Crystal & Case & Theory & Remark & Result \\
\hline
wurtzite Al$_{0.75}$Sc$_{0.25}$N with 16.7% Gd on the cation sublattice & stress-free, one quasi-random Al28Sc12Gd8N48 cell, uniform polarization reversal through the layered hexagonal structure & r²SCAN+rVV10 & not checked against measurements & ΔE$_{sw}$ (switching barrier) 142.2 meV per formula unit; energy offset of the reversed-polarization state from the starting state, without dopant migration -2.9 meV per formula unit \\
polar Pca2₁ phase of HfO$_2$ with 6.25 cat.% Ti & (001) film at -1% biaxial strain, one quasi-random Hf30Ti2O64 cell, uniform polarization reversal with the polar and spacer layers swapping roles & r²SCAN+rVV10 & not checked against measurements & ΔE$_{sw}$ (switching barrier) 85.8 meV per formula unit; energy offset of the reversed-polarization state from the starting state, without dopant migration 0.0 meV per formula unit; spontaneous polarization P$_s$ (half the switched charge along c) 57.9 μC cm⁻² \\
wurtzite GaN with 12.5% Zn and 4.17% Mo on the cation sublattice & stress-free, one quasi-random Ga40Zn6Mo2N48 cell, lowest unconstrained path found for polarization reversal in 48 formula units & r²SCAN+rVV10 & not checked against measurements & ΔE$_{sw}$ (switching barrier) 101.4 meV per formula unit \\
polar Pca2₁ phase of Hf$_{0.5}$Zr$_{0.5}$O$_2$ with 6.25 cat.% Ge & stress-free, one quasi-random Hf15Zr15Ge2O64 cell, uniform polarization reversal through the tetragonal structure & LDA & not checked against measurements & ΔE$_{sw}$ (switching barrier) 32.1 meV per formula unit; energy offset of the reversed-polarization state from the starting state, without dopant migration 9.2 meV per formula unit; spontaneous polarization P$_s$ (half the switched charge along c) 49.1 μC cm⁻² \\
polar orthorhombic (Pca21) HfO2 with Lu on 12.5% of the cation sites and Nb on 12.5% of the cation sites & stress-free, one quasi-random Hf24Lu4Nb4O64 cell, lowest unconstrained path found for polarization reversal in 32 formula units & HSE06 on r²SCAN+rVV10 geometries & not checked against measurements & ΔE$_{sw}$ (switching barrier) 36.5 meV per formula unit \\
Mg-doped polar orthorhombic HfO$_2$ (Pca2₁) with Mg on 3.12% of cation sites and charge-compensating vacancies on 1.56% of O sites & (111) film at -2% biaxial strain, one quasi-random Hf31MgO63 cell, lowest unconstrained path found for polarization reversal in 32 formula units & LDA & not checked against measurements & ΔE$_{sw}$ (switching barrier) 29.5 meV per formula unit \\
In-doped polar orthorhombic Hf$_{0.5}$Zr$_{0.5}$O$_2$ (Pca2₁) with In on 12.5% of cation sites and charge-compensating vacancies on 3.12% of O sites & stress-free, one quasi-random Hf14Zr14In4O62 cell, uniform polarization reversal through the tetragonal structure & HSE06 on r²SCAN+rVV10 geometries & not checked against measurements; the tetragonal structure is distorted & ΔE$_{sw}$ (switching barrier) 29.4 meV per formula unit \\
wurtzite AlN with 25% Ca and 25% Zr on the cation sublattice & stress-free, one quasi-random Al24Ca12Zr12N48 cell, lowest unconstrained path found for polarization reversal in 48 formula units & PBEsol & not checked against measurements & ΔE$_{sw}$ (switching barrier) 26.0 meV per formula unit \\
Sc,Nb-codoped polar orthorhombic HfO$_2$ (Pca2₁) with 6.25% Sc and 6.25% Nb on the cation sites & stress-free, one quasi-random Hf28Sc2Nb2O64 cell, uniform polarization reversal with the polar and spacer layers swapping roles & r²SCAN+rVV10 & not checked against measurements; another path to the same state is lower & ΔE$_{sw}$ (switching barrier) 83.8 meV per formula unit \\
polar orthorhombic (Pca21) ZrO2 & (111) film at -3% biaxial strain, lowest unconstrained path found for polarization reversal in 32 formula units & PBEsol & not checked against measurements; the path passes a structure below both polar states & ΔE$_{sw}$ (switching barrier) 15.9 meV per formula unit \\
polar orthorhombic (Pca21) Hf0.5Zr0.5O2 with Al on 6.25% of the cation sites and compensating vacancies on 1.56% of the O sites & stress-free, one quasi-random Hf15Zr15Al2O63 cell, uniform polarization reversal with oxygen crossing the cation planes, through Pbcm & r²SCAN+rVV10 & not checked against measurements & ΔE$_{sw}$ (switching barrier) 141.4 meV per formula unit; energy offset of the reversed-polarization state from the starting state, without dopant migration 12.6 meV per formula unit; spontaneous polarization P$_s$ (half the switched charge along c) 72.8 μC cm⁻² \\
Cr-doped polar orthorhombic ZrO$_2$ (Pca2₁) with Cr on 12.5% of cation sites and charge-compensating vacancies on 3.12% of O sites & stress-free, one quasi-random Zr28Cr4O62 cell, uniform polarization reversal with oxygen crossing the cation planes, through Pbcm & HSE06 on r²SCAN+rVV10 geometries & not checked against measurements; includes an atom's hop to another site & ΔE$_{sw}$ (switching barrier) 165.4 meV per formula unit \\